PBEsol on HSE06 geometries gives the (Mg_Al–O_N) defect complex in w-aluminum nitride (charge +1, spin 1/2, about Cs symmetry, nucleus: Al with 4 N at 1.87 to 1.91 Å, 1.91 Å from the atom with the most spin, mean of 2 alike) (remark: the isotropic part lacks core polarization) a ²⁷Al Fermi contact coupling A_iso of -14.2 MHz and a ²⁷Al anisotropic hyperfine constant b (A∥ = a + 2b) of 0.41 MHz.